RbSbV2O6 (I-42m) by WC → total magnetic moment per atom 0.19 μB per atom